Calculated properties

crystal & symmetry & system & functional & theoretical minimum vertical band gap [eV] \\
\hline
Bi2Sb2SeTe5 & Pm & sheet, 1 layer & LDA & 0.947 \\